Simulation summary

mBEEF predicts that orthorhombic CuRuLa<sub>4</sub> in Cmmm (in the unit cell of La<sub>4</sub>RuIr) has a D(E) averaged from about 0.2 eV below to about 0.2 eV above E<sub>F</sub> of 1.209 states/eV per atom. HSE03 predicts that cubic Al<sub>2</sub>NiMo in Fm-3m has a D(E) averaged from about 0.2 eV below to about 0.2 eV above E<sub>F</sub> of 0.702 states/eV per atom and an average v<sub>F</sub> of 5.062 10⁵ m/s. r2SCAN+SOC predicts that monoclinic RuMo<sub>3</sub> in P2/m has a D(E) averaged from about 0.2 eV below to about 0.2 eV above E<sub>F</sub> of 0.922 states/eV per atom and an average v<sub>F</sub> of 4.477 10⁵ m/s. r2SCAN+SOC gives IrCoNi2Si2 in P4mm a D(E) averaged from about 0.2 eV below to about 0.2 eV above E<sub>F</sub> of 0.622 states/eV per atom, a highest spin magnetic moment among all atomic sites of 1.333 μB and a max. abs. orbital moment on a single atom of 0.043 μB. LDA predicts that orthorhombic RhMoV<sub>6</sub> in Cmmm has a D(E) averaged from about 0.2 eV below to about 0.2 eV above E<sub>F</sub> of 0.758 states/eV per atom. HSEsol gives Mo2GaC MAX phase in P63/mmc a D(E) averaged from about 0.2 eV below to about 0.2 eV above E<sub>F</sub> of 0.427 states/eV per atom. BLYP predicts that In2Al2N3As in Pm (-1% biaxial strain in the (001) plane) has a D(E) averaged from about 0.2 eV below to about 0.2 eV above E<sub>F</sub> of 0.198 states/eV per atom, an E(ε) − E(0) of 1.816 meV/atom and a ⟨σ<sub>∥</sub>⟩ (tension positive) of -1.701 GPa. LDA predicts that tetragonal Al<sub>6</sub>IrLa in P4/mmm has a D(E) averaged from about 0.2 eV below to about 0.2 eV above E<sub>F</sub> of 0.355 states/eV per atom. PBEsol gives orthorhombic WTiB in Cmcm a D(E) averaged from about 0.2 eV below to about 0.2 eV above E<sub>F</sub> of 0.498 states/eV per atom, a G<sub>Hill</sub> of 135.8 GPa, a Hill-averaged Young's modulus of 345.8 GPa, a direction-averaged resistivity scaling figure of merit (ρ<sub>0λ</sub>) of 10.64 10⁻¹⁶ Ω m², a Poisson's ratio (Voigt–Reuss–Hill average) of 0.273 and a longitudinal sound speed in the polycrystalline material of 6.244 km s⁻¹. LDA predicts that Sn2Se3 in R-3m has a D(E) averaged from about 0.2 eV below to about 0.2 eV above E<sub>F</sub> of 0.352 states/eV per atom, a G<sub>Hill</sub> of 15.74 GPa, a Hill-averaged Young's modulus of 42.57 GPa, a C<sub>11</sub> of 89.65 GPa, a C<sub>12</sub> of 37.64 GPa and a C<sub>13</sub> of 36.02 GPa. optB88-vdW gives HfHgTe2 in R-3m a D(E) averaged from about 0.2 eV below to about 0.2 eV above E<sub>F</sub> of 0.203 states/eV per atom and an average v<sub>F</sub> of 4.358 10⁵ m/s. r²SCAN gives rhombohedral CuMg<sub>2</sub>Sr in R3m a D(E) averaged from about 0.2 eV below to about 0.2 eV above E<sub>F</sub> of 0.628 states/eV per atom, an average v<sub>F</sub> of 5.861 10⁵ m/s, a direction-averaged Drude plasma frequency of 5.256 eV, an unscreened plasma energy in the basal plane of 5.825 eV, a Drude plasma energy ħω_p along the c axis of 3.874 eV and a direction-averaged resistivity scaling figure of merit (ρ<sub>0λ</sub>) of 12.92 10⁻¹⁶ Ω m². r²SCAN gives tetragonal RuSc<sub>2</sub>Mg<sub>3</sub> in P4/mmm a D(E) averaged from about 0.2 eV below to about 0.2 eV above E<sub>F</sub> of 0.406 states/eV per atom, a direction-averaged Drude plasma frequency of 4.874 eV, an unscreened plasma energy in the basal plane of 4.658 eV, a Drude plasma energy ħω_p along the c axis of 5.279 eV, a direction-averaged resistivity scaling figure of merit (ρ<sub>0λ</sub>) of 14.74 10⁻¹⁶ Ω m² and a product of resistivity and electron mean free path in the ab plane of 16.32 10⁻¹⁶ Ω m². rev-vdW-DF2 gives hexagonal InWTaC in P-6m2 a D(E) averaged from about 0.2 eV below to about 0.2 eV above E<sub>F</sub> of 0.448 states/eV per atom. HSE03 gives B2 cobalt monoaluminide in Pm-3m ((111) biaxial strain, ε = +2%) a D(E) averaged from about 0.2 eV below to about 0.2 eV above E<sub>F</sub> of 0.237 states/eV per atom, an average v<sub>F</sub> of 3.301 10⁵ m/s, an E(ε) − E(0) of 12.69 meV/atom and a ⟨σ<sub>∥</sub>⟩ (tension positive) of 8.806 GPa. GAM gives cubic Al<sub>7</sub>Zr in Fm-3m (remark: doubtful) a D(E) averaged from about 0.2 eV below to about 0.2 eV above E<sub>F</sub> of 0.542 states/eV per atom. HSE12s predicts that V2CSe2 in R-3m has a D(E) averaged from about 0.2 eV below to about 0.2 eV above E<sub>F</sub> of 0.261 states/eV per atom. r²SCAN gives tetragonal Pd<sub>2</sub>Mn<sub>3</sub> in P4/mmm (remark: not the ground state; doubtful: it relaxed to a cell whose proportions differ from the given one's by over 8%) a D(E) averaged from about 0.2 eV below to about 0.2 eV above E<sub>F</sub> of 0.474 states/eV per atom, a DOS spin polarization near E<sub>F</sub> of -36.14 %, a G<sub>Hill</sub> of 43.13 GPa, a Hill-averaged Young's modulus of 116.0 GPa, a C<sub>11</sub> of 146.4 GPa and a C<sub>12</sub> of 128.3 GPa. LDA (VWN) predicts that tetragonal Pd<sub>6</sub>ScSb in P4/mmm has a D(E) averaged from about 0.2 eV below to about 0.2 eV above E<sub>F</sub> of 0.325 states/eV per atom. HSE06 predicts that orthorhombic Ir<sub>3</sub>Cu in Cmmm (uniaxially strained by -1.2% along [100]) has a D(E) averaged from about 0.2 eV below to about 0.2 eV above E<sub>F</sub> of 0.980 states/eV per atom, an average v<sub>F</sub> of 4.502 10⁵ m/s, an E(ε) − E(0) of 2.052 meV/atom and an applied uniaxial stress (σ > 0 for tension) of -4.291 GPa. HSE06 predicts that tetragonal thallium phosphide (TlP) in I4/m (at a pressure of 1 GPa) has a D(E) averaged from about 0.2 eV below to about 0.2 eV above E<sub>F</sub> of 0.276 states/eV per atom. HSE06 predicts that tetragonal MoTa<sub>3</sub> in P4/nmm has a D(E) averaged from about 0.2 eV below to about 0.2 eV above E<sub>F</sub> of 0.934 states/eV per atom. optB88-vdW gives 3R-niobium(IV) sulfide ((0001) biaxial strain, ε = -0.5%) a D(E) averaged from about 0.2 eV below to about 0.2 eV above E<sub>F</sub> of 0.958 states/eV per atom, an average v<sub>F</sub> of 2.154 10⁵ m/s, an E(ε) − E(0) of 0.568 meV/atom and a ⟨σ<sub>∥</sub>⟩ (tension positive) of -1.194 GPa. WC gives tetragonal Al<sub>5</sub>Rh<sub>3</sub> in P4mm (in the unit cell of Ag<sub>3</sub>Al<sub>5</sub>) a D(E) averaged from about 0.2 eV below to about 0.2 eV above E<sub>F</sub> of 0.486 states/eV per atom. r²SCAN predicts that rhombohedral Sn<sub>2</sub>Ag in R-3m has a D(E) averaged from about 0.2 eV below to about 0.2 eV above E<sub>F</sub> of 0.389 states/eV per atom and an average v<sub>F</sub> of 10.60 10⁵ m/s. LDA gives orthorhombic GaMg<sub>2</sub>Si in Amm2 (uniaxially strained by -2.25% along [100]) a D(E) averaged from about 0.2 eV below to about 0.2 eV above E<sub>F</sub> of 0.222 states/eV per atom, an average v<sub>F</sub> of 8.353 10⁵ m/s, an E(ε) − E(0) of 3.825 meV/atom and an applied uniaxial stress (σ > 0 for tension) of -3.001 GPa. HSE06 predicts that tetragonal Cu<sub>2</sub>CaAs<sub>2</sub> in I4/mmm has a D(E) averaged from about 0.2 eV below to about 0.2 eV above E<sub>F</sub> of 0.247 states/eV per atom. LDA gives cubic tellurium (Te) in Pm-3m (at a pressure of 1.5 GPa) a D(E) averaged from about 0.2 eV below to about 0.2 eV above E<sub>F</sub> of 0.534 states/eV per atom, an average v<sub>F</sub> of 16.33 10⁵ m/s, a direction-averaged Drude plasma frequency of 11.16 eV and a direction-averaged resistivity scaling figure of merit (ρ<sub>0λ</sub>) of 6.461 10⁻¹⁶ Ω m². PBEsol predicts that BaInGa3 in I-4m2 (+3% biaxial strain in the (001) plane, other dimensions held) has a D(E) averaged from about 0.2 eV below to about 0.2 eV above E<sub>F</sub> of 0.288 states/eV per atom, an E(ε) − E(0) of 12.83 meV/atom and a ⟨σ<sub>∥</sub>⟩ (tension positive) of 2.744 GPa. PBEsol gives VRh7 in Fm-3m a D(E) averaged from about 0.2 eV below to about 0.2 eV above E<sub>F</sub> of 0.947 states/eV per atom, a G<sub>Hill</sub> of 177.9 GPa, a Hill-averaged Young's modulus of 443.5 GPa, a C<sub>11</sub> of 467.7 GPa, a C<sub>12</sub> of 203.5 GPa and a C<sub>44</sub> of 217.2 GPa. PBEsol predicts that orthorhombic NiSi<sub>2</sub>P<sub>3</sub> in Imm2 has a D(E) averaged from about 0.2 eV below to about 0.2 eV above E<sub>F</sub> of 0.234 states/eV per atom, a direction-averaged Drude plasma frequency of 2.735 eV and a direction-averaged resistivity scaling figure of merit (ρ<sub>0λ</sub>) of 32.48 10⁻¹⁶ Ω m². r²SCAN gives tetragonal Tl<sub>2</sub>NaRbSi<sub>2</sub> in P4mm (remark: doubtful) a D(E) averaged from about 0.2 eV below to about 0.2 eV above E<sub>F</sub> of 0.227 states/eV per atom.